DFT results

* gamma-CuTi, +2.4% equibiaxial strain in (100): PET-OMAD-S (machine-learned potential) wavenumber of the lowest-lying optical phonon at the Brillouin zone centre (negative if imaginary) 171.3 cm-1
* SnHf$_{2}$Se$_{6}$ [R$\bar{3}$, rhombohedral]: HSE06+D3(BJ) calculated smallest direct gap 1.255 eV
* GaCoMn$_{2}$ [F$\bar{4}$3m, cubic]: r2SCAN (remark: doubtful: the run may have ended in a false, metastable or unconverged electronic or spin state) mean density of states in a window of roughly ±0.2 eV centred on E$_{F}$ 0.252 states/eV per atom, average v$_{F}$ 6.705 10⁵ m/s, spin polarisation near the Fermi level 67.99 %, max. atomic spin moment m$_{s}$ 3.675 Bohr magnetons
* Sn$_{6}$SiC [P3m1, trigonal], -0.75% equibiaxial strain in (0001): r2SCAN cell parameter a 4.247 Å, c-axis length 14.34 Å, volumetric mass density 5.576 g cm⁻³, mean nearest-neighbour distance 2.518 Å, distance from carbon to the closest atom in its first coordination shell 2.188 Å, maximum first-shell C–neighbour separation r$_{max}$ 2.188 Å